rock-salt ScS in Fm-3m by SOGGA => density of states within about 0.2 eV of the Fermi level 0.492 states/eV per atom, mean Fermi velocity 7.734 10⁵ m/s